* Ti-ended Ti₂SC(0001)–Rh(111) interface: r²SCAN+rVV10 spacing 2.18 Å
* a-HfO₂ with a La₃Hf metal gate: r²SCAN with HSE06 band edges (remark: a learned potential made the glass; doubtful) hole barrier 4.543 eV
* TiAl(101) on Sr-ended SrZrO3(101) (orthorhombic perovskite structure): r²SCAN+rVV10 (remark: this method failed a lab check: a work of adhesion's change between two substrates) work of separation 1.20 J/m², work of adhesion (at most twice the metal's surface energy) 1.20 J/m², contact angle 115 degrees
* ZrTeSe in bilayer form: r²SCAN+rVV10 normal stiffness 56.0 GPa/nm, shear stiffness 17.8 GPa/nm, gap between the layers' outermost nuclei 3.184 Å
* P63mc ZnS(0001)A on P41212 TeO2(110): r²SCAN+rVV10 with HSE06 band edges valence offset (film less substrate) -0.40 eV, conduction offset (film less substrate) -1.08 eV
* R-3c Fe2O3(0001) on Fm-3m GeTe(111): r²SCAN+rVV10 work of separation 1.15 J/m², shortest distance across 1.94 Å, interface dipole -1.53 eV
* Ag(111) (Fm-3m) contact on CaCO₃(10-11) (R-3c): r²SCAN+rVV10 with HSE06 band edges (remark: this method failed a lab check: a barrier's change between two metals on one substrate) electron barrier 3.60 eV, hole barrier 3.53 eV
* InP/In₀.₂₅Ga₀.₇₅As heterojunction on InP(110): HSE06 with spin–orbit coupling electron barrier from the first layer into the second -0.332 eV, hole barrier from the first layer into the second -0.520 eV, calculated first layer's gap 1.384 eV, calculated second layer's gap 0.532 eV
* diamond-structured C(001)–Cu₃Au(111) interface: r²SCAN+rVV10 (remark: this method failed its lab check) work of separation 2.38 J/m², work of adhesion (at most twice the metal's surface energy) 2.38 J/m², contact angle 63 degrees
* Pd(111) on MgF2(110) (rutile structure): r²SCAN+rVV10 (remark: this method failed a lab check: a work of adhesion's change between two substrates) work of separation 0.60 J/m², work of adhesion (at most twice the metal's surface energy) 0.60 J/m², contact angle 133 degrees
* Mg₀.₁₂₅Zn₀.₈₇₅O/ZnO heterojunction on GaN(10−10): HSE06 with spin–orbit coupling electron barrier from the first layer into the second -0.166 eV, calculated first layer's gap 2.742 eV, calculated second layer's gap 2.475 eV
* AlN(0001) covered by Co₂B: r²SCAN with HSE06 band edges (remark: this method failed its lab check) electron barrier 2.91 eV, hole barrier 2.69 eV
* Ge(110) covered by NbCr₂: r²SCAN with HSE06 band edges (remark: this method failed its lab check) electron barrier 0.55 eV, hole barrier 0.10 eV
* NdS(100) (Fm-3m) on top of HfRu(100) (Pm-3m): r²SCAN+rVV10 work of separation 2.47 J/m², shortest distance across 2.37 Å, contact potential -1.73 eV
* Ni₂B(110) (I4/mcm) on top of TlI(010) (Cmcm): r²SCAN+rVV10 (remark: this method failed a lab check: work of separation) work of separation 1.20 J/m²
* Fm-3m Ba2MgWO6(111) on P-3m1 SnSe2(0001): r²SCAN+rVV10 work of separation 0.44 J/m², shortest distance across 2.73 Å, interface dipole -1.11 eV
* PrHg(100) (Pm-3m) contact on Cu₂ZnSnS₄(100) (I-4): r²SCAN+rVV10 with HSE06 band edges (remark: this method failed a lab check: a barrier's change between two metals on one substrate; 4f levels left out) electron barrier 0.23 eV, hole barrier 1.10 eV
* Co₂MnAl(110) (Fm-3m) on top of Ca(110) (Fm-3m): r²SCAN+rVV10 work of separation 2.08 J/m², shortest distance across 2.72 Å, contact potential 2.00 eV
* O-terminated diamond(111) covered by HfGe: r²SCAN with HSE06 band edges (remark: this method failed its lab check) electron barrier 3.60 eV, hole barrier 1.70 eV
* film of Si(110) (Fd-3m) on AlGaAs₂(100) (P-4m2) [zincblende (110)], lattice match 2: hybrid DFT (HSE06) (remark: not checked against measurements) valence offset (film less substrate) 0.08 eV, conduction offset (film less substrate) -0.55 eV
* AlN(0001) covered by ErAs: r²SCAN with HSE06 band edges (remark: this method failed its lab check; 4f levels left out) electron barrier 3.35 eV, hole barrier 2.26 eV
* a-ZrO₂ with a crystalline Hf₃ScN₄ metal gate, with 2 O/nm² at the interface: r²SCAN with HSE06 band edges (remark: a learned potential made the glass; doubtful) hole barrier 4.075 eV
* Y₂SiO₅(20-1) (C2/c) on top of BeF₂(10-11) (P3₁21): r²SCAN+rVV10 work of separation 1.67 J/m², shortest distance across 1.54 Å, interface dipole -1.52 eV
* HfB₁₂(111) (Fm-3m) contact on BeO(10-10) (P6₃mc): r²SCAN+rVV10 with HSE06 band edges (remark: this method failed a lab check: a barrier's change between two metals on one substrate) electron barrier 4.72 eV, hole barrier 4.88 eV
* film of CaSe(100) (Fm-3m) on Zn₂SnO₄(010) (Imma) [spinel (110)]: r²SCAN+rVV10 with HSE06 band edges valence offset (film less substrate) 1.61 eV, conduction offset (film less substrate) 1.64 eV
* PtSe₂(0001) (P-3m1) contact on GaAs(110) (F-43m): r²SCAN+rVV10 with HSE06 band edges (remark: this method failed a lab check: a barrier's change between two metals on one substrate) electron barrier 0.84 eV, hole barrier 0.47 eV
* TiN(100) (Fm-3m) on top of CrN(100) (Fm-3m): r²SCAN+rVV10 shortest distance across 2.10 Å, interface dipole -0.64 eV
* Ta₂O₅(100)–Pb(001) interface: r²SCAN+rVV10 spacing 2.70 Å
* a-ZrO₂ with a crystalline Al₃Ta metal gate, with 7 O/nm² at the interface: DFT (r2SCAN) (remark: a learned potential made the glass) work function of the parted electrode 4.390 eV, unrelaxed work of separation 2.651 J/m²
* monolayer GaSe on ZrSiSe: r²SCAN+rVV10 unrelaxed work of separation 0.244 J/m², spacing 3.459 Å, work function of the contact 4.961 eV, change of vacuum level on adding the sheet -0.035 eV
* aluminum contact on silicon, Al(001)/Si(001), with nitrogen replacing silicon at the interface, 1.69×10¹⁴ cm⁻²: hybrid DFT (HSE06) (remark: another sort of site lies lower; a lone dopant may differ; an idealized interface; the same calculation in r2SCAN failed its lab check) electron barrier 0.60 eV, hole barrier 0.55 eV
* film of MoS₂(0001) (P6₃/mmc) on PtP₂(110) (Pa-3): r²SCAN+rVV10 with HSE06 band edges valence offset (film less substrate) -0.12 eV, conduction offset (film less substrate) -0.43 eV